Simulation summary

| Formula | Symmetry | measured | Method | Result |
|---|---|---|---|---|
| ZnPt2Si | P63/mmc | - | DFT (r2SCAN) | density 13.05 g/cm³; cohesive energy 4.95 eV/atom; states at Fermi level 0.228 per eV per atom |
| K3RbS4 | P-3m1 | - | r²SCAN+rVV10 | density 2.26 g/cm³; energy above competing phases 6 meV/atom; cohesive energy 3.10 eV/atom |
| orthorhombic bismuth metasilicate | Cmc21 | - | DFT (r2SCAN) | density 7.82 g/cm³; energy above competing phases 11 meV/atom; cohesive energy 4.91 eV/atom |
| In5Hg5As6Se4 | P-4m2 | - | DFT (PBE) | density 6.47 g/cm³; energy above competing phases 53 meV/atom; cohesive energy 2.22 eV/atom; states at Fermi level 0.24 per eV per atom |
| BaLiHTe | P3m1 | - | r²SCAN+rVV10 | density 4.83 g/cm³; energy above competing phases -1 meV/atom; cohesive energy 3.47 eV/atom |
| Ni6YCa3 | P2/m | - | DFT (r2SCAN) | density 5.30 g/cm³; energy above competing phases 37 meV/atom; cohesive energy 4.00 eV/atom; states at Fermi level 0.60 per eV per atom |
| AsTeI | P3m1 | - | r²SCAN+rVV10 | density 5.70 g/cm³; energy above competing phases -30 meV/atom; cohesive energy 2.44 eV/atom |
| VNaTeO5 | P21/c | - | DFT (r2SCAN) | density 3.72 g/cm³; energy above competing phases -7 meV/atom; cohesive energy 4.74 eV/atom |
| alpha-ZrNI | Pmmn | density 5.31 g/cm³ (FeOCl type, X-ray density, X-ray powder diffraction) | r²SCAN+rVV10 | density 5.30 g/cm³; energy above competing phases -130 meV/atom; cohesive energy 5.74 eV/atom |
| Nb2Ta3Sb4 | Cm | - | DFT (PBE) | density 10.50 g/cm³; energy above competing phases -12 meV/atom; cohesive energy 5.69 eV/atom; states at Fermi level 0.44 per eV per atom |
| Be12HgS13 | R3 | - | hybrid DFT (HSE06) | density 3.09 g/cm³ |
| GaNiCoGe | P21 | - | DFT (r2SCAN) | density 8.91 g/cm³; energy above competing phases 49 meV/atom; cohesive energy 4.23 eV/atom; states at Fermi level 0.24 per eV per atom |
| Pt2Pr3P | Cmmm | - | DFT (r2SCAN) | density 9.14 g/cm³; energy above competing phases 87 meV/atom; states at Fermi level 0.78 per eV per atom |
| ZrMgPbF8 | C2/c | - | DFT (r2SCAN) | density 6.09 g/cm³; energy above competing phases 50 meV/atom; cohesive energy 5.11 eV/atom |
| PtPdBa2 | Fm-3m | - | DFT (PBE) | density 8.26 g/cm³; energy above competing phases 84 meV/atom; cohesive energy 3.85 eV/atom; states at Fermi level 0.11 per eV per atom |
| indium sulfide bromide | P21/m | - | r²SCAN+rVV10 | density 4.77 g/cm³; energy above competing phases 27 meV/atom; cohesive energy 3.25 eV/atom |
| CuSbI | R-3m | - | r²SCAN+rVV10 | density 5.84 g/cm³; energy above competing phases 71 meV/atom; cohesive energy 2.89 eV/atom |
| Pd4SbP | Cmc21 | - | DFT (r2SCAN) | density 9.83 g/cm³; energy above competing phases 13 meV/atom; cohesive energy 4.19 eV/atom; states at Fermi level 0.31 per eV per atom |
| yttrium fluoride | P63/mmc | YF3 (Pnma): density 5.069 g/cm³, cohesive energy 6.14 eV per atom (heats of formation) | DFT (r2SCAN) | density 5.25 g/cm³; energy above competing phases 67 meV/atom; cohesive energy 6.11 eV/atom |
| ZnSr2Ge2OSe6 | P-421m | - | DFT (r2SCAN) | density 4.64 g/cm³; energy above competing phases -6 meV/atom; cohesive energy 3.88 eV/atom |
| elpasolite cesium silver antimony chloride | - | - | r²SCAN+rVV10 | density 3.93 g/cm³; energy above competing phases -14 meV/atom; cohesive energy 3.13 eV/atom |
| Ir3Ni2La5 | Immm | - | DFT (PBEsol) | density 9.85 g/cm³; states at Fermi level 0.57 per eV per atom |
| ZrLaN2 | R-3m | - | DFT (r2SCAN) | density 7.33 g/cm³; energy above competing phases -30 meV/atom; cohesive energy 6.56 eV/atom; states at Fermi level 0.27 per eV per atom |
| Zr7Y3Si6 | P-62m | - | DFT (r2SCAN) | density 5.40 g/cm³; energy above competing phases 62 meV/atom; cohesive energy 5.81 eV/atom; states at Fermi level 0.64 per eV per atom |
| AcRhAlSi2 | I4mm | - | DFT (r2SCAN) | density 6.99 g/cm³; energy above competing phases 79 meV/atom; cohesive energy 5.13 eV/atom; states at Fermi level 0.29 per eV per atom |
| Ca2PI | R-3m | - | r²SCAN+rVV10 | density 3.38 g/cm³; energy above competing phases -67 meV/atom; cohesive energy 4.00 eV/atom |
| Ba2PtHg | Fm-3m | - | DFT (r2SCAN) | density 8.87 g/cm³; energy above competing phases 112 meV/atom; cohesive energy 3.19 eV/atom; states at Fermi level 0.82 per eV per atom |
| BiAgSbTe4 | R3m | - | r²SCAN+D4 | density 7.36 g/cm³; states at Fermi level 0.53 per eV per atom |
| Bi2Pd3Cs | P6/mmm | - | r²SCAN+rVV10 | density 9.27 g/cm³; energy above competing phases 150 meV/atom; cohesive energy 3.42 eV/atom; states at Fermi level 0.42 per eV per atom |
| CuBaSb | P63/mmc | - | DFT (PBE) | density 6.04 g/cm³; energy above competing phases -43 meV/atom; cohesive energy 3.42 eV/atom; states at Fermi level 0.09 per eV per atom |
| UAsS | P4/nmm | density 9.326 g/cm³ (PbFCl type, X-ray diffraction) | DFT (r2SCAN) | density 8.91 g/cm³; energy above competing phases -113 meV/atom; cohesive energy 5.25 eV/atom; states at Fermi level 0.53 per eV per atom |
| BiAc2Te | I41/amd | - | DFT (r2SCAN) | density 8.33 g/cm³; energy above competing phases -5 meV/atom; cohesive energy 4.46 eV/atom; states at Fermi level 0.42 per eV per atom |